Simulation summary

CrF₈Sc₂ in C2/m, (110) surface, 15.3 Å thin film by DFT-r2SCAN => surface energy 0.77 J/m2
GaIr₃Y₂ in P6₃/mmc, (10-10) surface, 4.7 Å thin film by DFT-PBEsol => density of states within about 0.2 eV of the Fermi level 0.876 states/eV per atom
Al₄AsP₂Sb in P3m1, (11-20) surface, 10.0 Å thin film by DFT-HSE06 => ionization energy 5.37 eV
S₅Se₃VW₃ in Pm, neutral point defect W_Se (site 3 of 3), periodic cell with 24 atoms by rVV10 => density of states within about 0.4 eV of the Fermi level 0.105 states/eV per atom